Task: estimate the r2SCAN+rVV10 result for the reaction ZrBr3* + F* + SiBr4(g) → ZrBr4* + SiFBr3(g) at a top Zr atom (originally bonded to already come out onto the surface, 6.4 Å from its site, and has 6 F) on fluorinated (-111)-oriented slab of monoclinic ZrO2 with 18.0 × 10¹⁴ fluorine atoms per cm² (on a reconstructed surface, cell area 1.33 nm²) (remark: not checked against measurements; a state may be metastable; includes a rearrangement of the surface; the surface has many rebuilt forms, and lower ones may exist; the surface is metastable, as it has a lower form).
Answer: ΔE of ligand uptake -0.09 eV

Q: What does RPBE//r2SCAN+rVV10 give for the reaction La* + F* + Hacnac(g) → La(acnac)* + HF(g) (acnac = 4-iminopent-2-en-2-olate) at a top La atom (originally bonded to 9 F) on LaF3(0001) (1.33 nm² cell) (remark: not checked against measurements)?
A: The ΔE of ligand uptake is 1.10 eV.

Task: estimate the HSE06-D3(BJ)//r2SCAN+rVV10 result for the reaction InH2* + F* + H2(g) → InH3* + HF(g) at a top In atom (originally bonded to 3 O and 3 F) on fluorinated bixbyite In2O3(111) with 3.4 F/nm² (A = 1.78 nm² per surface cell) (remark: not checked against measurements; a state may be metastable).
Answer: ΔE of ligand uptake 1.35 eV

Q: What does ωB97M-V//r2SCAN+rVV10 give for the reaction In* + F* + Si(CH3)3(OCH3)(g) → In(OCH3)* + SiF(CH3)3(g) at a top In atom (originally bonded to 6 F) on InF3 surface with (01-12) orientation (A = 1.17 nm² per surface cell) (remark: not checked against measurements)?
A: The ΔE of ligand uptake is -0.41 eV.

Q: What does ωB97M-V//r2SCAN+rVV10 give for the reaction AlI2* + F* + SiI4(g) → AlI3* + SiFI3(g) at a top Al atom (originally bonded to 5 F) on (01-12) surface of α-AlF3 at its pentacoordinate site (A = 1.92 nm² per surface cell) (remark: not checked against measurements; a state may be metastable)?
A: The ΔE of ligand uptake is 1.10 eV.

Task: estimate the HSE06-D3(BJ)//r2SCAN+rVV10 result for the reaction Ga* + PEt3(g) → Ga(PEt3)* at a top Ga atom (originally bonded to 3 F and 2 O) on F-terminated β-Ga2O3(010) (11.6 F/nm²) (A = 1.37 nm² per surface cell) (remark: not checked against measurements; the surface is metastable, as it has a lower form).
Answer: ΔE of ligand uptake -2.68 eV

Task: estimate the r2SCAN+rVV10 result for the reaction Y(acac)* + Hacac(g) → Y(acac)2* + H* (on O) at a top Y atom (originally bonded to 5 O) on clean bixbyite Y2O3(111) (A = 1.94 nm² per surface cell) (remark: not checked against measurements; a state may be metastable).
Answer: ΔE of ligand uptake -2.02 eV

Task: estimate the HSE06-D3(BJ)//r2SCAN+rVV10 result for the reaction Ga(NMe2)2* + F* + HNMe2(g) → Ga(NMe2)3* + HF(g) at a top Ga atom (originally bonded to 5 F) on GaF3(01-12) slab at its fivefold-coordinated site (A = 2.01 nm² per surface cell) (remark: not checked against measurements; a state may be metastable).
Answer: ΔE of ligand uptake 0.23 eV

Task: estimate the r2SCAN+rVV10 result for the reaction IrCl2* + PMe3(g) → IrCl2(PMe3)* at the added Ir atom (originally bonded to 3 Ir) on Ir(111) with an adatom (1.59 nm² cell) (remark: not checked against measurements; a state may be metastable).
Answer: ΔE of ligand uptake -2.73 eV

Task: estimate the ωB97M-V//r2SCAN+rVV10 result for the reaction Y* + F* + SiH4(g) → YH* + SiH3F(g) at a top Y atom (originally bonded to 8 F) on YF3 surface with (010) orientation (A = 1.66 nm² per surface cell) (remark: not checked against measurements).
Answer: ΔE of ligand uptake 1.30 eV

Q: What does r2SCAN+rVV10 give for the reaction Al(CH3COO)* + CH3COOH(g) → Al(CH3COO)2* + H* (on O) at a top Al atom (originally bonded to 3 O) on amorphous Al2O3 at zero adsorbate coverage (A = 1.11 nm² per surface cell) (remark: not checked against measurements; one patch of a glass that a learned potential made)?
A: The ΔE of ligand uptake is -2.87 eV.

Q: What does rev-vdW-DF2//r2SCAN+rVV10 give for the reaction Hf* + HCOOH(g) → Hf(HCOO)* + H* (on O) at a top Hf atom (originally bonded to 6 O) on clean m-HfO2(-111) (A = 1.31 nm² per surface cell) (remark: not checked against measurements)?
A: The ΔE of ligand uptake is -2.55 eV.

Task: estimate the r2SCAN+rVV10 result for the reaction Zn(CH3)* + F* + CH4(g) → Zn(CH3)2* + HF(g) at the added Zn atom (originally bonded to 5 F) on ZnF2(110) carrying one additional ZnF2 formula unit (A = 1.65 nm² per surface cell) (remark: not checked against measurements; a state may be metastable).
Answer: ΔE of ligand uptake 1.87 eV

Q: What does ωB97M-V//r2SCAN+rVV10 give for the reaction Hf(acac)2* + F* + Hacac(g) → Hf(acac)3* + HF(g) at a top Hf atom (originally bonded to 6 F) on HfF4 surface with (100) orientation (A = 1.52 nm² per surface cell) (remark: not checked against measurements; a state may be metastable)?
A: The ΔE of ligand uptake is 0.32 eV.

Q: What does ωB97M-V//r2SCAN+rVV10 give for the reaction Hf* + F* + HBr(g) → HfBr* + HF(g) at a top Hf atom (originally bonded to 6 F) on HfF4(100) (1.52 nm² cell) (remark: not checked against measurements)?
A: The ΔE of ligand uptake is 0.23 eV.

Q: What does r2SCAN+rVV10 give for the reaction Zr* + F* + HNMe2(g) → Zr(NMe2)* + HF(g) at a top Zr atom (originally bonded to already come out onto the surface, 6.4 Å from its site, and has 6 F) on fluorinated monoclinic ZrO2(-111), with 18.0 F per nm² (in a rebuilt form of the surface, 1.33 nm² cell) (remark: not checked against measurements; includes a rearrangement of the surface; the surface has many rebuilt forms, and lower ones may exist; the surface is metastable, as it has a lower form)?
A: The ΔE of ligand uptake is 0.72 eV.